Computed values

Crystal & System & Functional & Remark & Result \\
\hline
amorphous 2:1:1 indium-gallium-zinc oxide & O atom (bonded to 2 In and 1 Ga; 2.57 Å from the defect) at interstitial H (charge +1; as a hydroxyl; nearest metals Zn at 2.4 Å, Ga at 2.5 Å, In at 2.7 Å, Zn at 2.8 Å and Ga at 3.1 Å) & HSE06 on r2SCAN geometries & such values missed their lab check; a learned potential made the glass & C_Q (e²qQ/h) of ¹⁷O 3.57 MHz \\
the aqueous reaction HCl + Al(OH)2(OAl(OH)2(H2O))(H2O) → AlCl(OH)2(H2O) + Al(OH)3(H2O) & undissociated molecules at 1 mol/L in pure water, no explicit solvent & ωB97M-V/C-PCM//B3LYP-D4 & checked against only a few measurements & reaction free energy at 25 °C 12.3 kJ mol⁻¹ \\
CH$_2$CHCCH(ads) → CHCHCCH(ads) + H(ads) on hexagonal MoSi$_2$(10$\bar{1}$1) (Si termination) & - & optB88-vdW//rev-vdW-DF2 & the same calculation in rev-vdW-DF2 missed its lab check; a much lower path may exist & E$_{TS}$ − E$_{IS}$, with the adsorbed reactant as initial state 1.20 eV; transition-state energy relative to the gas-phase reactant -2.19 eV \\
H interstitial in an amorphous In-Zn mixed oxide (In:Zn = 2:1 by moles of metal) & charge -1, with H bonded to In at 1.80 Å, In at 1.92 Å, and 2.56 Å from the nearest O & r²SCAN & a learned potential made the glass; this method's wavenumbers just missed their lab check & highest H vibrational frequency in the harmonic approximation 1675 cm-1; net atomic charge of H from Bader analysis -0.43 e \\
β-Si$_3$N$_4$(10$\bar{1}$0) (NH$_2$: 4.5 nm⁻², NH: 4.5 nm⁻²) & etch step (*N)3Si(NH2) + HF(g) → (*N)3SiF + NH3(g) (HF replacing NH2, with a neighbouring group of the surface as the proton's relay), 1.32 nm² cell & r2SCAN+rVV10 & - & change in zero-point energy upon adsorption, before reaction 0.07 eV; ZPE correction to the reaction energy (separated reactants → separated products) 0.02 eV \\
amorphous 4:2:3 indium-gallium-zinc oxide & Zn atom (bonded to 4 O at 1.96 to 2.08 Å), defect-free, quenched sample 5 & r2SCAN with semicore states & such values missed their lab check; a learned potential made the glass & ⁶⁷Zn quadrupole coupling constant (C_Q) -20.4 MHz \\
magnesium- and titanium-codoped wurtzite GaN, with 12.5% and 12.5% of cation sites occupied, respectively & stress-free, one quasi-random Ga36Mg6Ti6N48 cell, lowest unconstrained path found for polarization reversal in 48 formula units & r2SCAN+rVV10 & - & volume per cation site (TS) 23.69 Å^3; c/a (TS) 1.623; calculated electronic band gap (at the transition state) 2.02 eV \\
unsupported 6-cation-layer (100) slab cleaved from ferroelectric o-Hf$_{0.5}$Zr$_{0.5}$O$_2$ (Pca21) & polar axis c, Hf and Zr in alternate planes, with 4 H2O taken up on each face per 26 Å² cell & one-shot HSE06 on r2SCAN+rVV10 orbitals and geometries & not checked against measurements; some molecules are loosely bound and turn easily; sensitive to the arrangement of H & ionisation energy minus that of the adsorbate-free film (taken from the bulk valence band edge, mean of both sides) -2.22 eV \\
unsupported 8-cation-layer (001) slab cleaved from ferroelectric o-ZrO$_2$ (Pca21) & polar axis c, with 2 × (O replaced by 2 F) on each face per 27 Å² cell, faces named by its polarization as cut & PBEsol on r2SCAN+rVV10 geometries & not checked against measurements; the film left that phase as it relaxed, and what it became depends on the search; rough, as the bare film leaves this phase & energy of the exchange reaction between the bare film and HF, evolving H$_2$O, per O replaced by 2 F (negative if exothermic) -2.408 eV \\
atomic Cl adsorbed on Al/Sc-terminated Al3Sc(111) precovered with 8.6 Cl per nm² & 1.16 nm² cell & rev-vdW-DF2 & this method missed its lab check on clean surfaces & adsorption energy ΔE$_{ads}$ (exothermic negative) -3.55 eV; change in adsorbate binding energy from the clean surface (positive = weakened, negative = strengthened) 0.47 eV \\
Cu interstitial in a-LaAlO$_3$ & charge +1, Fermi level at mid-gap, mean over cells' lowest sites & r²SCAN & not checked against measurements; a learned potential made the glass & incorporation energy with respect to bulk Cu 1.00 eV; solution energy relative to an isolated Cu atom -2.90 eV \\
Si (elemental silicon) & tantalum at an interstitial site (Ta$_{\mathrm{i}}$), net spin 1 μB at charge 0 and 0 μB at charge -1 & HISS & such values missed their lab check & ΔE$_{rel}$ at q = 0, initial geometry q = -1 0.09 eV; Huang–Rhys factor in charge state 0, starting from the geometry of charge state -1 3.5; effective phonon energy ħΩ in charge state 0, along the 0/-1 configuration coordinate 25 meV; ΔE$_{rel}$ at q = -1, initial geometry q = 0 0.08 eV; Huang–Rhys factor in charge state -1, starting from the geometry of charge state 0 3.0; effective phonon energy ħΩ in charge state -1, along the 0/-1 configuration coordinate 26 meV \\